Within hybrid DFT (HSE06), Al2WZn (space group I-4m2, tetragonal) is found to have a theoretical VBM–CBM gap of 0.0 eV.

The (11-20) face of HLaO (space group R-3m, rhombohedral) (6.0 Å film) was studied in HISS, where its theoretical VBM–CBM gap equals 3.7 eV.

The (100) face of CsRbS4Sb2 (space group C2, monoclinic) (11.8 Å film) was studied in vdW-DF-C09, where its theoretical VBM–CBM gap equals 1.7 eV.

Cu5AgZnO8 (space group Immm) was studied in DFT (PBEsol), where its theoretical VBM–CBM gap equals 0.0 eV.

Sr2CaI6 (space group C2/m) was studied in HISS, where its theoretical VBM–CBM gap equals 5.1 eV.

Within DFT (PBEsol), the (100) face of Al5P2Sb3 (space group Imm2, orthorhombic) (4.2 Å film) is found to have a theoretical VBM–CBM gap of 1.6 eV.

Within hybrid DFT (HSE06), the (001) surface of Sc2S3 (space group Fddd) (21.8 Å film) is found to have a theoretical VBM–CBM gap of 2.1 eV. In the lab, bulk Sc2S3 (Fddd) shows a band gap of 2.8 eV.

TiV2WSi2 (space group Pm) was studied in AM05, where its theoretical VBM–CBM gap equals 0.0 eV.

The (11-20) face of SSe2TeZn4 (space group R3m, rhombohedral) (4.0 Å film) was studied in DFT (r2SCAN), where its theoretical VBM–CBM gap equals 3.0 eV.

Within DFT (PBEsol), NbNi4P2 (space group P42/mnm, tetragonal) is found to have a theoretical VBM–CBM gap of 0.0 eV.

Within DD-PBE0, Ca4TeSF4 (space group Cmmm) is found to have a theoretical VBM–CBM gap of 3.8 eV.

InLuSc2Se8Tl4 (space group C2/m, monoclinic) was studied in DFT (r2SCAN), where its theoretical VBM–CBM gap equals 0.0 eV.

The (110) face of Heusler InPd2Zr (9.2 Å film) was studied in hybrid DFT (HSE06), where its theoretical VBM–CBM gap equals 0.0 eV. Measurements on bulk InPd2Zr (Heusler, Fm-3m) find a band gap of 0 eV (a metal, no gap).

Within BEEF-vdW, a (0001)-oriented film of Bi2Mg3 (about 14 Å thick, with As for the outermost Bi) is found to have a theoretical VBM–CBM gap of 0.4 eV.

An isolated sheet of PuBr3-type Br3Nd (2 layers) was studied in HSE03, where its theoretical VBM–CBM gap equals 2.4 eV.

The (100) face of AuBaIn3 (space group I4mm, tetragonal) (9.5 Å film) was studied in DFT (r2SCAN), where its theoretical VBM–CBM gap equals 0.0 eV.